DFT results

GaAlSb2 (P-4m2), W on Al's site, an ordered alloy
functional: r2SCAN+rVV10
remark: this charge state isn't settled
distance between W and its nearest neighbor Sb in the 0 charge state: 2.64 Å
magnitude of the W displacement from its lattice site for defect charge 0: 0.03 Å